Computed values

An ordered monolayer of the amine C12H27N (R-NH2 → RNH2*, R = dodecyl) on bare CoSi2(111), ending in a Si-Co-Si trilayer was studied in BEEF-vdW on rev-vdW-DF2 geometries (remark: this kind of calculation missed its lab check; at one density or more, not every molecule is bonded to the surface), where its grafting density giving the lowest per-molecule energy (of 3.28, 4.1 and 5.47) equals 4.10 molecules/nm².
polar orthorhombic (Pca21) ZrO2 with La on 12.5% of the cation sites and compensating vacancies on 3.12% of the O sites (clamped to the polar phase's (111) plane at 0% biaxial strain, in its own lowest orientation, one quasi-random Zr28La4O62 cell) was studied in HSE06 on r²SCAN+rVV10 geometries (remark: not checked against measurements; the polar phase is strongly distorted; the best-oriented polar phase is strongly distorted), where its film energy relative to the polar orthorhombic phase (Pca2_1) film equals 0.0 meV per formula unit.
Within r²SCAN+rVV10, a surface Pd atom (bonded to H and 9 Pd; level with the adsorbate-free surface's top heavy atom; one of 6 alike) beside reacted trisilylamine (split into H6NSi3 (on Pd) and 3 × H (on Pd)) on bare Pd(111) slab (coverage 0.95 per nm²) (remark: other products may be lower) is found to have an interatomic distance between bonded Pd and H atoms of 1.77 angstrom, a smallest bonded Pd–Pd distance of 2.70 angstrom and a longest Pd-Pd bond distance of 2.80 angstrom.
Within HSE06-D3(BJ)//r²SCAN+rVV10, the etch step (*Si)(*SiH)2Si• + CHF3(g) → (*Si)(*SiH)2SiF + CHF2(g) (the dangling bond taking F from CHF3) on Si(110), with one H on each top Si atom (1.25 nm² cell) (remark: this method missed its lab check on barriers; semilocal DFT tends to lower or remove radicals' barriers) is found to have an Ea (from the adsorbed state) of 1.44 eV, a TS energy relative to isolated reactants of 1.27 eV, a reverse activation energy relative to the adsorbed products of 1.60 eV and a maximum energy increase from any state to any later state along the reaction path, counting desorption of 1.44 eV.
Within ωB97M-V/SMD//B3LYP-D4, the aqueous reaction H15FSi10 (SMILES F[Si]12[SiH2][SiH]3[SiH2][SiH]([SiH2][SiH]([SiH2]3)[SiH2]1)[SiH2]2) + HOCl → HCl + H15FOSi10 (SMILES F[Si]12O[SiH2][SiH]3[SiH2][SiH]([SiH2][SiH]([SiH2]3)[SiH2]1)[SiH2]2) (undissociated molecules at 1 mol/L in pure water, no explicit solvent) (remark: checked against only a few measurements) is found to have a ΔG_rxn at 25 °C of -414.7 kJ/mol and a reaction electronic energy of -419.1 kJ/mol.
Within HSE06 on r²SCAN geometries, an O atom (bonded to 4 In at 2.14 to 2.28 Å) in a-In-Zn-O (cation ratio In:Zn = 5:1) (defect-free, quenched sample 4) (remark: such values missed their lab check; a learned potential made the glass; the sign means little, as η is near 1) is found to have an oxygen-17 quadrupolar coupling C_Q of -1.73 MHz.
Within DFT (PBEsol), the band of the rock of CH3 bonded to N (mixed with the antisymmetric N-C stretch of CH3 bonded to N; the 3rd highest in wavenumber of 3 such; 2 modes per cell) at the reacting site after the step SiMe3(NMe2) → SiMe3* + NMe2* on θ_O = 0.5 ML on W(110), threefold hollow sites, (2×1) (1.1 nm² cell) (remark: not checked against measurements; the product may have lower forms) is found to have an IR intensity per cell from the dynamic dipole normal to the surface of 0.1 km/mol.
O in an interstitial position in B2Nb (P6/mmm) (under 1 bar of O2, if no compound forms) was studied in r²SCAN+rVV10 on rescaled r²SCAN geometries (remark: not checked against measurements; the real crystal is probably full of vacancies, unlike this ideal one), where its log10 of the equilibrium concentration of dissolved O in atoms per host atom at 100 °C equals -27.0, its log10 of the equilibrium concentration of dissolved O in atoms per host atom at 400 °C equals -17.1 and its log10 of the equilibrium concentration of dissolved O in atoms per host atom at 800 °C equals -12.5.